- tetragonal ordered Ga0.75Al0.25P (P-4m2, tetragonal): HSE06 hybrid DFT calculated E_gap 2.29 eV
- cubic Be5Pt (F-43m, cubic), shear strain of +3.38% between the [001] and [110] directions: DFT-LDA calculated E_gap 0.00 eV
- rhombohedral FeAlH6 (R-3, rhombohedral): HSE03 (remark: doubtful) calculated E_gap 2.13 eV
- hexagonal HfZr5N6 (P-6m2, hexagonal): optB86b-vdW calculated E_gap 0.00 eV
- Ni7Cu (Fm-3m): PBEsol+DMFT calculated E_gap 0.00 eV
- orthorhombic CdZnHg2STe3 (Amm2, orthorhombic): HSE06 hybrid DFT calculated E_gap 0.67 eV
- Bi2O2S (C2/c): HSE06 hybrid DFT calculated E_gap 2.01 eV
- rhombohedral SnGe4SSe4 (R3m, rhombohedral), under uniaxial strain of -1% in the [0001] direction: r2SCAN meta-GGA calculated E_gap 0.44 eV
- monoclinic NaGaSe2S (Cm, monoclinic): rSCAN calculated E_gap 0.00 eV
- MgSiO3 post-perovskite, shear strain of +3.38% between the [010] and [100] directions: DFT-LDA calculated E_gap 5.32 eV; vs experimental value: unstrained MgSiO3 (enstatite, Pbca): band gap = 8.8 eV (300 K, normal-incidence specular reflectance)
- trigonal ZrSiC2 (P3m1, trigonal), P = 10 GPa: HSE06 hybrid DFT calculated E_gap 1.33 eV
- NbRh (P2/m), at 3 GPa: HSE06 hybrid DFT calculated E_gap 0.00 eV; vs experimental value: NbRh (phase not stated) at ambient pressure: band gap = 0 eV (a metal, no gap)
- Al4As3Sb (P-4m2): HSE06 hybrid DFT calculated E_gap 1.68 eV
- monoclinic BeZnCd4S6 (Cm, monoclinic): HSE12s+SOC calculated E_gap 2.82 eV
- monoclinic HgTl2PbCl4 (C2/m, monoclinic): HSE06 hybrid DFT calculated E_gap 2.86 eV
- tetragonal MoTi5N6 (P4/mmm, tetragonal), lattice parameters set to ZrTi5N6 values: DFT-LDA calculated E_gap 0.00 eV